Compound & Space group & Functional & Result & measured \\
\hline
monoclinic Li₂SnS₃ & C2/m, monoclinic & HSE & theoretical minimum direct band gap 2.53 eV & Li2SnS3 (monoclinic, C2/c): band gap = 2.38 eV \\
LiCaAlSb2 & P3m1 & HSE & theoretical minimum direct band gap 0.69 eV; theoretical electronic band gap Eg with SOC included 0.47 eV; mass density 4.02 g/cm³; energy relative to competing phases 49 meV/atom & - \\
orthorhombic Y₂VO₅ & Pnma, orthorhombic & HSE & theoretical minimum direct band gap 3.40 eV; theoretical electronic band gap Eg with SOC included 3.36 eV & - \\
tetragonal BeSiSb₂ & I-42d, tetragonal & HSE & theoretical minimum direct band gap 1.33 eV & - \\